r²SCAN predicts that DyMnOs (Imma) has a volume of 17.9 Å³ per atom.